DFT results

[r2SCAN on HSE06 geometries] gallium nitride (GaN), pair made of a substitutional B impurity at the Ga site and a substitutional Sc impurity at the Ga site, charge +1, spin 1/2, about Cs symmetry, nucleus: Ga with 4 N at 1.92 to 1.96 Å, 1.96 Å from the atom with the most spin (remark: the isotropic part lacks core polarization; in a test radical the isotropic part was over 25% off the all-electron value): isotropic ⁶⁹Ga hyperfine coupling a = -96.1 MHz, axial ⁶⁹Ga hyperfine coupling b (A∥ = a + 2b) = 2.89 MHz